First-principles data

r2SCAN+D3(BJ) gives Zr3NbSe8 (P-6m2, No. 187) a calculated density of 5.692 g/cm^3, an average nearest-neighbor distance of 2.679 Å, an a of 3.634 Å, a c of 25.47 Å and a mean bond length between the Zr site and its 6 nearest neighbours of 2.693 Å.
HSE06 hybrid DFT predicts that Cd2OSe (I-42d, No. 122) (at 8 GPa) has a calculated density of 6.658 g/cm^3, an average nearest-neighbor distance of 2.263 Å, a shortest bond length from O to its first coordination sphere of 2.157 Å, a longest O bond length in the first coordination shell of 2.157 Å and a volumetric strain of -8.532 %.
r2SCAN meta-GGA predicts that NiPt3Se4 (Fmmm) has a calculated density of 9.542 g/cm^3, an average nearest-neighbor distance of 2.374 Å, an a of 7.153 Å, a unit-cell parameter b of 7.331 Å, a c of 12.74 Å and a mean bond length between the Se site and its 4 nearest neighbours of 2.412 Å.
r2SCAN+D3(BJ) gives WSeTe (P-6m2, No. 187) a calculated density of 9.447 g/cm^3 and an average nearest-neighbor distance of 2.628 Å.